DFT results

formula, symmetry, case, functional, result
V5Se4, I4/m, -, DFT-LDA, density of states within about 0.2 eV of the Fermi level 0.689 states/eV per atom
rhombohedral Fe3IrSi4, #146, -, HSE, density of states within about 0.2 eV of the Fermi level 0.171 states/eV per atom; spin polarisation near the Fermi level 33.57 %; largest spin moment on one atom 2.068 μB
hexagonal ZrNbP2, #187, at 5 GPa, HSE, density of states within about 0.2 eV of the Fermi level 0.493 states/eV per atom; mean Fermi velocity 4.483 10⁵ m/s
orthorhombic Hg3GeS2Se2, #65, on the lattice of Pb3GeS2Se2, DFT-LDA, density of states within about 0.2 eV of the Fermi level 0.417 states/eV per atom